DFT results

Formula	Space group	Case	Theory	Remark	Energy of formation for net charge +1 with the electron chemical potential at the VBM [eV]	Formation energy for EF in the middle of the band gap [eV]
YAl3N4	Cm, monoclinic	Ti incorporated on the Y sublattice, ordered alloy, at the chemical-potential limit that minimizes the defect formation energy, μ_Ti = -1.06 eV and μ_Y = -1.08 eV referenced to the elements	r2SCAN with HSE06 band edges	the host itself is unstable; the chemical potentials are unsure; not checked against measurements	-3.86	-2.00